Computed values

compound & case & theory & remark & log10 of the rate constant from the adsorbed state in s⁻¹ at 250 °C \\
\hline
clean TiN (100) facet & reaction SiMe3(NHSiMe3) → C6H18NSi2* + H* (by C-H scission, with the H going to the surface's N; SiMe3(NHSiMe3) = hexamethyldisilazane), 1.16 nm² supercell, gas pressure 10 Pa & transition-state theory on rev-vdW-DF2//r2SCAN+rVV10 & this method missed its lab check on sticking probabilities; with estimated vibrations & 1.7 \\
clean Mo(110) & reaction Hf(NMe2)4 → Hf(NMe2)3* + NMe2* (Hf(NMe2)4 = tetrakis(dimethylamido)hafnium) at a full inhibitor layer of acetylacetone (enol) (bound by Hacac → C5H7O2* + ½ H2; 3.3 per nm²), less one molecule per cell,, 1.54 nm² supercell, gas pressure 10 Pa & transition-state theory on rev-vdW-DF2//r2SCAN+rVV10 & not checked against measurements; an unconfirmed saddle; with estimated vibrations & -3.4 \\
clean W(110) & reaction Hf(MeCp)2Me(OMe) → Hf(MeCp)2(OMe)* + Me* (Hf(MeCp)2Me(OMe) = methoxo(methyl)bis(methylcyclopentadienyl)hafnium) at a full inhibitor layer of butylphosphonic acid (bound by BuPO3H2 → PC4H10O3* + ½ H2; 5.4 per nm²), 1.48 nm² supercell, gas pressure 10 Pa & transition-state theory on optB88-vdW//r2SCAN+rVV10 & not checked against measurements; a surface atom is drawn up, over an unknown barrier; from a constrained structure, not a true saddle; its electronic state is in doubt; the inhibitors move aside, over an unknown barrier; with estimated vibrations & -101.7 \\
methylated amorphous SiO$_{2}$ with 2.8 Si-CH$_{3}$/nm² and 1.4 OH/nm² (model of SiOCH) & reaction [C5H9O2]* + Ru(EtCp)2 → EtCp* + [C5H9O2]Ru(EtCp) (Ru(EtCp)2 = bis(ethylcyclopentadienyl)ruthenium) at a full inhibitor layer of pivalic acid (bound by tBuCOOH + OH* → C5H9O2* + H2O; 0.7 per nm²), 1.45 nm² supercell, gas pressure 10 Pa & transition-state theory on rev-vdW-DF2//r2SCAN+rVV10 & not checked against measurements; a higher saddle may lie on the way; from a constrained structure, not a true saddle; one patch of a glass that a learned potential made; the slab may have a lower form; with estimated vibrations & -26.7 \\
amorphous HfO$_{2}$ with 6.7 OH/nm² & reaction Ru(tmm)(CO)3 → Ru(tmm)(CO)2* + CO (Ru(tmm)(CO)3 = tricarbonyl(trimethylenemethane)ruthenium) at a full inhibitor layer of acetic acid (bound by AcOH + OH* → C2H3O2* + H2O; 6.7 per nm²), 1.19 nm² supercell, gas pressure 10 Pa & transition-state theory on rev-vdW-DF2//r2SCAN+rVV10 & not checked against measurements; a structure isn't fully relaxed; a surface atom is drawn up, over an unknown barrier; from a constrained structure, not a true saddle; one patch of a glass that a learned potential made; other bonds change too; with estimated vibrations & -29.7 \\
a-Si$_{3}$N$_{4}$ slab terminated by NH$_{2}$ (4.3 nm⁻²) and NH (4.3 nm⁻²) & reaction RuO4 → RuO4* (in which the surface's Si-N bond parts) at a full inhibitor layer of 2,2,6,6-tetramethyl-3,5-heptanedione (enol) (bound by Hthd + NH2* → C11H19O2* + NH3; 1.7 per nm²), 1.16 nm² supercell, gas pressure 10 Pa & transition-state theory on optB88-vdW//r2SCAN+rVV10 & not checked against measurements; a structure isn't fully relaxed; from a constrained structure, not a true saddle; its edge-sharing tetrahedra may be unusually reactive; its electronic state is in doubt; one patch of a glass that a learned potential made; other bonds change too; the slab has a lower form; with estimated vibrations & -25.4 \\
amorphous Al$_{2}$O$_{3}$ with 7.2 OH/nm² & reaction Mo(CO)6 → Mo(CO)5* + CO at a full inhibitor layer of methanethiol (bound by MeSH + OH* → CH3S* + H2O; 4.5 per nm²), 1.11 nm² supercell, gas pressure 10 Pa & transition-state theory on rev-vdW-DF2//r2SCAN+rVV10 & not checked against measurements; from a constrained structure, not a true saddle; one patch of a glass that a learned potential made; the slab has a lower form; with estimated vibrations & -13.9 \\
Ru(0001) surface with a full monolayer of hydrogen adsorbed at fcc sites & reaction HfCp(NMe2)3 → Hf(NMe2)3* + C5H5* (HfCp(NMe2)3 = (cyclopentadienyl)tris(dimethylamido)hafnium), 1.01 nm² supercell, gas pressure 10 Pa & transition-state theory on optB88-vdW//r2SCAN+rVV10 & r2SCAN+rVV10 missed its lab check on sticking probabilities; a lower, reacted state exists; another reaction may be faster; crowded by its periodic images; with estimated vibrations & -4.1 \\
hydroxylated m-ZrO$_{2}$(-111) surface (4.5 bridging OH/nm²) & reaction O-[C6H11]* + Ru(EtCp)2 → O-Ru(EtCp)* + [C6H11]EtCp* (Ru(EtCp)2 = bis(ethylcyclopentadienyl)ruthenium) at a full inhibitor layer of 3-hexyne (bound by hexyne + H* → C6H11*; 3.0 per nm²), 1.33 nm² supercell, gas pressure 10 Pa & transition-state theory on rev-vdW-DF2//r2SCAN+rVV10 & not checked against measurements; from a constrained structure, not a true saddle; with estimated vibrations & -64.7 \\
Cu$_{2}$O(100) surface bearing 5.6 bridging OH groups per nm², representing the native oxide of copper & reaction [C4H9O3P]H* + HfCl4 → [C4H9O3P]HfCl3* + HCl at a full inhibitor layer of butylphosphonic acid (bound by BuPO3H2 + OH* → PC4H10O3* + H2O; 5.6 per nm²), less one molecule per cell,, 1.43 nm² supercell, gas pressure 10 Pa & transition-state theory on optB88-vdW//r2SCAN+rVV10 & not checked against measurements; from a constrained structure, not a true saddle; the reference layer relaxed to a lower form; with estimated vibrations & -2.4 \\
clean Cu(111) & reaction [C5H4N]* + HfCp(NMe2)3 → NMe2* + [C5H4N]Hf(C5H5)(NMe2)2* (HfCp(NMe2)3 = (cyclopentadienyl)tris(dimethylamido)hafnium) at a full inhibitor layer of pyridine (bound by pyridine → C5H4N* + ½ H2; 4.7 per nm²), 1.48 nm² supercell, gas pressure 10 Pa & transition-state theory on rev-vdW-DF2//r2SCAN+rVV10 & not checked against measurements; from a constrained structure, not a true saddle; with estimated vibrations & -41.0 \\
wurtzite CoO(0001) with 5.7 bridging OH per nm² (a model of native cobalt oxide) & reaction [C2H3O2]* + Ru(EtCp)2 → EtCp* + [C2H3O2]Ru(EtCp)* (Ru(EtCp)2 = bis(ethylcyclopentadienyl)ruthenium) at a full inhibitor layer of acetic acid (bound by AcOH + OH* → C2H3O2* + H2O; 5.7 per nm²), less one molecule per cell,, 1.40 nm² supercell, gas pressure 10 Pa & transition-state theory on rev-vdW-DF2//r2SCAN+rVV10 & not checked against measurements; from a constrained structure, not a true saddle; this method nearly closes the oxide's gap; with estimated vibrations & -32.7 \\
clean NiSi(010) (Pnma setting, b the shortest axis) & reaction [C5H14NSi]* + HfCl4 → Cl* + [C5H14NSi]HfCl3* at a full inhibitor layer of (dimethylamino)trimethylsilane (bound by SiMe3(NMe2) → SiC5H14N* + ½ H2; 0.9 per nm²), 1.13 nm² supercell, gas pressure 10 Pa & transition-state theory on rev-vdW-DF2//r2SCAN+rVV10 & not checked against measurements; the slab has a lower form; with estimated vibrations & -9.3 \\
clean Co(0001) & reaction Hf(NMe2)4 → Hf(NMe2)3* + NMe2* (Hf(NMe2)4 = tetrakis(dimethylamido)hafnium) at a full inhibitor layer of (dimethylamino)trimethylsilane (bound by SiMe3(NMe2) → SiC5H14N* + ½ H2; 2.0 per nm²), 1.47 nm² supercell, gas pressure 10 Pa & transition-state theory on rev-vdW-DF2//r2SCAN+rVV10 & not checked against measurements; a structure isn't fully relaxed; from a constrained structure, not a true saddle; the inhibitors move aside, over an unknown barrier; with estimated vibrations & -12.5 \\